bond scission of adsorbed RuI2 that gives RuI* and I* on ruthenium (0001) by RPBE//rev-vdW-DF2 (remark: this method puts whole depositions too far uphill; a pose with a barely broken bond is lower) => surface reaction energy ΔE, each adsorbate in its own cell -0.08 eV